Computed values

formula  case  method  remark  reaction energy with each species adsorbed separately [eV]
reaction HI* → H* + I* on Ir(111) precovered with 1.9 (Cp) per nm²  1.61 nm² surface supercell  optB88-vdW//rev-vdW-DF2  not checked against measurements; the layer rearranges into a lower form than its reference; the layer has a lower arrangement that the search missed  -1.72